Simulation summary

porous organosilicate glass (SiCOH) with two methyl groups to three Si (modelled as Si27C18O45H54), reaction Si-O + NH3 → Si-NH2 + H-O of one molecule with one Si-O bond, mean over 3 typical bonds / PBE0-D3(BJ) on r²SCAN+rVV10 geometries (remark: the same calculation in r2SCAN+rVV10 missed its lab check on reaction energies; the glass is a bond-switching model) / ΔrE relative to the infinitely separated molecule and glass, negative if exoergic 0.54 eV